First-principles data

formula & case & theory & remark & result \\
\hline
HNMe2 adsorbed on bare monoclinic ZrO2(001) & coverage 0.93 × 10¹⁴ cm⁻², molecular state & HSE06-D3//r²SCAN+rVV10 & the surface is metastable, as it has a lower form & adsorption energy, negative when adsorption is favourable -1.62 eV \\
SiH$_2$I$_2$/NiSi$_2$(111) (Si-terminated, Si precoverage 15.6 nm⁻²) & in-plane cell area 1.15 nm² & r²SCAN+rVV10//rev-vdW-DF2 & the same calculation in rev-vdW-DF2 missed its lab check on clean surfaces & surface binding energy of the adsorbate, E$_b$ (negative if bound) -0.50 eV; adsorption energy penalty vs. the clean surface (positive = weaker binding) 0.04 eV \\